We ran LAK on r2SCAN geometries on an In atom (bonded to 6 O; 3.82 Å from the defect) at an O vacancy (charge +2; the missing O was bonded to 3 In and 1 Zn; nearest metals In at 2.0 Å, Zn at 2.4 Å, In at 2.5 Å, In at 2.6 Å and Zn at 3.2 Å) in amorphous In-Zn oxide (In:Zn = 2:1) (remark: such values missed their lab check, which had only other elements; a learned potential made the glass) and found that its ¹¹⁵In quadrupolar coupling constant C_Q is -181 MHz.
We ran LAK on r2SCAN geometries on an In atom (bonded to 6 O; 3.69 Å from the defect) at interstitial H (charge -1; as H on metal; nearest metals Zn at 1.6 Å, Zn at 1.7 Å, Zn at 2.0 Å, Zn at 2.6 Å and Zn at 3.4 Å) in a-In-Zn-O (cation ratio In:Zn = 1:3) (remark: such values missed their lab check, which had only other elements; a learned potential made the glass; usually not the lowest form at this charge) and found that its ¹¹⁵In quadrupolar coupling constant C_Q is -226 MHz.